DFT results

With r2SCAN+rVV10 on rescaled r2SCAN geometries, we obtain for the bound B–vacancy pair, with the vacancy on the Mo site, in MoN in Pnma (remark: not checked against measurements) a log10 of the vacancies per host atom needed to trap half of the B (100 °C) of -37.7, a log10 of the vacancies per host atom needed to trap half of the B (400 °C) of -20.8 and a log10 of the vacancies per host atom needed to trap half of the B (800 °C) of -12.8. Calculations on the bound B–vacancy pair, with the vacancy on the C site, in VC in Fm-3m with r2SCAN+rVV10 on rescaled r2SCAN geometries (remark: not checked against measurements; run without spin, though r2SCAN would give the crystal moments) yield a log10 of the vacancies per host atom needed to trap half of the B (100 °C) of -15.1, a log10 of the vacancies per host atom needed to trap half of the B (400 °C) of -8.4 and a log10 of the vacancies per host atom needed to trap half of the B (800 °C) of -5.3. With r2SCAN+rVV10 on rescaled r2SCAN geometries, we obtain for B trapped at a vacancy of V in VSi2 in P6222 (remark: not checked against measurements) a log10 of the vacancies per host atom needed to trap half of the B (100 °C) of -7.0, a log10 of the vacancies per host atom needed to trap half of the B (400 °C) of -4.4 and a log10 of the vacancies per host atom needed to trap half of the B (800 °C) of -3.1.